Within HSE06 on r2SCAN+rVV10 geometries, antipolar o-ZrO2 (Pbca) with 3.12% of cation sites occupied by Zn and 3.12% by W (relaxed lattice parameters and positions (zero stress), one Zr30ZnWO64 SQS, no configurational averaging) (remark: not checked against measurements) is found to have a top of the occupied states relative to that of the polar Pca2_1 phase, anion-aligned of -0.02 eV and a conduction-band-minimum shift from the polar Pca21 phase's value, anion-aligned of -0.05 eV.

Within HSE06 on r2SCAN+rVV10 geometries, antipolar o-Hf0.5Zr0.5O2 (Pbca) with 3.12% of cation sites occupied by Mg and 3.12% by W (relaxed lattice parameters and positions (zero stress), one Hf15Zr15MgWO64 SQS, no configurational averaging) (remark: not checked against measurements) is found to have a top of the occupied states relative to that of the polar Pca2_1 phase, anion-aligned of -0.13 eV and a conduction-band-minimum shift from the polar Pca21 phase's value, anion-aligned of -0.06 eV.

antipolar Pbca-ZrO2 with 12.5% of the host cations replaced by terbium and 3.12% of the oxygen sites left vacant to compensate (relaxed lattice parameters and positions (zero stress), one Zr28Tb4O62 SQS, no configurational averaging) was studied in HSE06 on r2SCAN+rVV10 geometries (remark: not checked against measurements; a more distorted form of the stress-free polar phase is lower; 4f levels left out), where its top of the occupied states relative to that of the polar Pca2_1 phase, anion-aligned equals -0.06 eV and its conduction-band-minimum shift from the polar Pca21 phase's value, anion-aligned equals 0.15 eV.

monoclinic (P21/c) Hf0.5Zr0.5O2 with Ag on 6.25% of the cation sites and compensating vacancies on 4.69% of the O sites (stress-free, one quasi-random Hf15Zr15Ag2O61 cell) was studied in HSE06 on r2SCAN+rVV10 geometries (remark: not checked against measurements), where its top of the occupied states relative to that of the polar Pca2_1 phase, anion-aligned equals 0.05 eV and its conduction-band-minimum shift from the polar Pca21 phase's value, anion-aligned equals -0.07 eV.

Within HSE06 on r2SCAN+rVV10 geometries, P42/nmc tetragonal ZrO2, K on 6.25% of cation sites, compensating O vacancies on 4.69% of O sites (relaxed lattice parameters and positions (zero stress), one Zr30K2O61 SQS, no configurational averaging) (remark: not checked against measurements; a more distorted form of the stress-free polar phase is lower; the tetragonal cell is distorted, and is tetragonal only on average; nearer to cubic than to tetragonal) is found to have a top of the occupied states relative to that of the polar Pca2_1 phase, anion-aligned of 0.08 eV and a conduction-band-minimum shift from the polar Pca21 phase's value, anion-aligned of 0.28 eV.

monoclinic (P21/c) Hf0.75Zr0.25O2 with La on 6.25% of the cation sites and compensating vacancies on 1.56% of the O sites (stress-free, one quasi-random Hf23Zr7La2O63 cell) was studied in HSE06 on r2SCAN+rVV10 geometries (remark: not checked against measurements), where its top of the occupied states relative to that of the polar Pca2_1 phase, anion-aligned equals 0.00 eV and its conduction-band-minimum shift from the polar Pca21 phase's value, anion-aligned equals -0.05 eV.

Within HSE06 on r2SCAN+rVV10 geometries, (Al, H)-codoped ZrO2 in the antipolar Pbca structure (6.25% cation and 3.12% anion substitution, respectively) (relaxed lattice parameters and positions (zero stress), one Zr30Al2O62H2 SQS, no configurational averaging) (remark: not checked against measurements) is found to have a top of the occupied states relative to that of the polar Pca2_1 phase, anion-aligned of 0.00 eV and a conduction-band-minimum shift from the polar Pca21 phase's value, anion-aligned of -0.01 eV.

(Ba,W)-codoped HfO2 in the non-polar Pbcn phase, with Ba on 6.25% and W on 6.25% of cation sites (relaxed lattice parameters and positions (zero stress), one Hf28Ba2W2O64 SQS, no configurational averaging) was studied in HSE06 on r2SCAN+rVV10 geometries (remark: not checked against measurements), where its top of the occupied states relative to that of the polar Pca2_1 phase, anion-aligned equals -0.27 eV and its conduction-band-minimum shift from the polar Pca21 phase's value, anion-aligned equals 0.26 eV.